Calculated properties

compound; space group; case; functional; remark; result
samarium niobium vanadium oxide Sm2NbVO8; I-4; -; PBEsol; -; largest spin moment on one atom 4.936 μB
TaNb2CN2; P-6m2; -; PBE; doubtful: it includes the strain energy of another functional's geometry; formation energy -0.88 eV per atom
Mn2InSb; P-6m2; -; SevenNet-l3i5 (machine-learned potential); -; elastic constant C44 13.77 GPa
Al3AsSb2; Imm2; -; revPBE; -; mean electron effective mass 0.10 electron masses
vanadium tin selenide VSnSe4; -; ultrathin sheet, +1% uniaxial strain along a shortest lattice vector; PET-OMat-S (machine-learned potential); -; "energy relative to the unstrained cell 0.515 meV/atom; uniaxial stress, positive in tension 0.410 N/m"
cadmium zinc selenide Cd2ZnSe3; Imm2; -; r2SCAN; -; mean electron effective mass 0.10 electron masses
calcium manganese oxide Ca2Mn2O5; Pbam; -; PBEsol; not the ground state; net magnetic moment 0.89 μB per atom
vanadium selenide VSe2; -; ultrathin sheet; PBE; doubtful; "density of states within about 0.2 eV of the Fermi level 0.476 states/eV per atom; largest spin moment on one atom 0.764 μB"